DFT results

Pd9PtAl2 (P4/mmm) by DFT (r2SCAN) => total DOS at the Fermi energy calculated with SOC 0.82 per eV per atom
BaMg2Ag2Sn2 (R-3m) by DFT (r2SCAN) => N_5d(EF) of Ba in states/(eV·Ba atom) 0.62, N_4d(EF) of Ag in states/(eV·Ag atom) 0.033, N_5s(EF) of Sn in states/(eV·Sn atom) 0.009, N_5p(EF) of Sn in states/(eV·Sn atom) 0.36
Sc3Co2Si3 (Cmcm) by DFT (r2SCAN) => total magnetic moment per atom 0.00 μB per atom
La5IrAu2N (Cmc21) by DFT (r2SCAN) => volume 28.0 Å3/atom
Co2Ni5Ir (Immm) by DFT (r2SCAN) => reflectivity for light of wavelength 450 nm 66 %, reflectivity for light of wavelength 550 nm 70 %, reflectivity for light of wavelength 633 nm 71 %, reflectivity for light of wavelength 650 nm 71 %
NdCoSi2 (Cmcm) by DFT (r2SCAN) => cobalt electric field gradient (Vzz) 0.65 ×10²¹ V/m², asymmetry parameter of the electric field gradient at Co 0.82, magnitude of the Co quadrupole coupling constant 6.57 MHz, max. NQR freq. (Co) 1.31 MHz
LaCo2P2 (P4/nmm) by DFT (r2SCAN) => Im ε_inter at ħω = 0.5 eV 54, Im ε_inter at ħω = 0.75 eV 32, Im ε_inter at ħω = 1 eV 21, Im ε_inter at ħω = 1.25 eV 15, Im ε_inter at ħω = 1.5 eV 14, Im ε_inter at ħω = 2 eV 15
LiAg(BF4)2 (P-3m1) by DFT (r2SCAN) => in-plane (ab) electron effective mass 0.77 mₑ, me* along c 1.2 mₑ
YPd4In2Al (R-3m) by DFT (r2SCAN) => per-atom electron population of the occupied In(5p) states 2.2, occupied In 5p band center relative to the Fermi level -3.23 eV, per-atom electron population of the occupied Al(3p) states 2.0, occupied Al 3p band center relative to the Fermi level -4.06 eV
Cs2KNiBr6 (P-3m1) by r²SCAN+U+rVV10 => magnetization 0.032 T, spin polarization ratio at the Fermi level 100 %
ErAu3 (Pmmn) by DFT (r2SCAN) => shear modulus of elasticity 33.1 GPa, E 90.9 GPa, Poisson coefficient 0.37, ρ_calc 16.3 g/cm3, hydrostatic bulk modulus 119 GPa, universal anisotropic index 0.63
cubic perovskite BaPaO3 by DFT (r2SCAN) => per-atom electron population of the occupied Ba(5p) states 5.9, barium 5p band centre (filled states only, valence band top at zero) -15.81 eV, per-atom electron population of the occupied Pa(6d) states 1.5, protactinium 6d band centre (filled states only, valence band top at zero) -6.57 eV, per-atom electron population of the occupied Pa(5f) states 1.9, protactinium 5f band centre (filled states only, valence band top at zero) -2.58 eV